DFT (r2SCAN) predicts that a Zn atom (with a share of the trapped electrons; neighbours O at 1.95, 2.01 and 2.05 Å; nearest metal In at 2.56 Å; 4.64 Å from the defect) at interstitial H (charge -1; as a hydroxyl; nearest metals Zn at 2.5 Å, Zn at 2.7 Å, In at 2.8 Å, Zn at 2.8 Å and In at 3.1 Å) in amorphous In-Zn-O with In:Zn = 1:2 (remark: not checked against measurements; a learned potential made the glass; it may ionize in a larger cell; metals trap two of the electrons, and in HSE06 such forms are almost never as stable as charge +1; includes a lasting rearrangement of the glass; without the cell's charged background, about 0.2 eV higher per unit of positive charge; with the core hole its sign may differ) has a ΔE_B(Zn 1s, initial state) with respect to the pristine-film Zn average of 0.83 eV and an initial-state contribution to the Zn 1s binding energy shift, referenced to the same atom with no defect present of 0.46 eV. DFT (r2SCAN) predicts that a Zn atom (bonded to 4 O; 3.91 Å from the defect) at an O vacancy with one H 2.6 Å away (charge -1; as H on metal; the missing O was bonded to 1 Ga and 2 Zn; the metals nearest to the vacant site are Zn at 1.4 Å, Zn at 1.5 Å, Zn at 1.8 Å, Ga at 2.5 Å and Zn at 2.9 Å) in amorphous Ga-Zn-O with Ga:Zn = 1:5 (remark: not checked against measurements; a learned potential made the glass; it may ionize in a larger cell; metals trap two of the electrons, and in HSE06 such forms are almost never as stable as charge +1; without the cell's charged background, about 0.2 eV higher per unit of positive charge; with the core hole its sign may differ) has a ΔE_B(Zn 1s, initial state) with respect to the pristine-film Zn average of 0.09 eV and an initial-state contribution to the Zn 1s binding energy shift, referenced to the same atom with no defect present of 0.02 eV. DFT (r2SCAN) gives a Zn atom (neighbours O at 1.95, 1.95 and 2.02 Å; H at 1.68 Å; nearest metal Zn at 3.02 Å; 1.68 Å from the defect) at an O vacancy holding two H (charge 0; as two H on metals; the missing O was bonded to 2 In and 2 Zn; nearest metals Zn at 1.9 Å, In at 2.2 Å, In at 2.5 Å, Zn at 2.7 Å and Zn at 3.6 Å) in amorphous In-Zn-O with In:Zn = 1:5 (remark: not checked against measurements; a learned potential made the glass; with the core hole its sign may differ) a ΔE_B(Zn 1s, initial state) with respect to the pristine-film Zn average of 0.40 eV and an initial-state contribution to the Zn 1s binding energy shift, referenced to the same atom with no defect present of 0.59 eV. DFT (r2SCAN) predicts that a Zn atom (with a share of the trapped electrons; neighbours O at 1.94, 2.00 and 2.09 Å; nearest metal Ga at 2.40 Å; 4.02 Å from the defect) at interstitial H (charge -1; as a hydroxyl; nearest metals Zn at 2.2 Å, Zn at 2.4 Å, Zn at 2.5 Å, Zn at 2.6 Å and Zn at 2.7 Å) in amorphous Ga-Zn-O with Ga:Zn = 1:2 (remark: not checked against measurements; a learned potential made the glass; metals trap two of the electrons, and in HSE06 such forms are almost never as stable as charge +1; includes a lasting rearrangement of the glass; without the cell's charged background, about 0.2 eV higher per unit of positive charge; with the core hole its sign may differ) has a ΔE_B(Zn 1s, initial state) with respect to the pristine-film Zn average of 0.18 eV and an initial-state contribution to the Zn 1s binding energy shift, referenced to the same atom with no defect present of 0.42 eV. DFT (r2SCAN) predicts that a Zn atom (bonded to 4 O; 3.90 Å from the defect) at an O vacancy (charge +2; the missing O was bonded to 2 Ga and 1 Zn; nearest metals Zn at 2.5 Å, Ga at 2.9 Å, Ga at 2.9 Å, Zn at 2.9 Å and Ga at 3.1 Å) in amorphous Ga-Zn-O with Ga:Zn = 1:1 (remark: not checked against measurements; a learned potential made the glass; includes a lasting rearrangement of the glass; without the cell's charged background, about 0.2 eV higher per unit of positive charge; with the core hole its sign may differ) has a ΔE_B(Zn 1s, initial state) with respect to the pristine-film Zn average of 0.39 eV and an initial-state contribution to the Zn 1s binding energy shift, referenced to the same atom with no defect present of -0.02 eV. DFT (r2SCAN) predicts that a Zn atom (bonded to 4 O; 3.69 Å from the defect) at an O vacancy holding one H (charge +1; as H on metal; the missing O was bonded to 1 In, 1 Ga and 2 Zn; nearest metals Zn at 1.9 Å, Zn at 2.0 Å, Ga at 2.4 Å, In at 2.4 Å and Zn at 2.9 Å) in amorphous 1:3:6 indium-gallium-zinc oxide (remark: not checked against measurements; a learned potential made the glass; without the cell's charged background, about 0.2 eV higher per unit of positive charge; with the core hole its sign may differ) has a ΔE_B(Zn 1s, initial state) with respect to the pristine-film Zn average of 0.23 eV and an initial-state contribution to the Zn 1s binding energy shift, referenced to the same atom with no defect present of 0.25 eV. DFT (r2SCAN) predicts that a Zn atom (bonded to 3 O and 1 H; to 4 O without the defect; 1.90 Å from the defect) at an O vacancy holding one H (charge +1; as H on metal; the missing O was bonded to 4 Zn; nearest metals Zn at 1.9 Å, Zn at 2.0 Å, Zn at 2.0 Å, Zn at 3.0 Å and Zn at 3.5 Å) in amorphous In-Zn oxide (In:Zn = 1:3) (remark: not checked against measurements; a learned potential made the glass; without the cell's charged background, about 0.2 eV higher per unit of positive charge; with the core hole its sign may differ) has a ΔE_B(Zn 1s, initial state) with respect to the pristine-film Zn average of 0.76 eV and an initial-state contribution to the Zn 1s binding energy shift, referenced to the same atom with no defect present of 0.78 eV.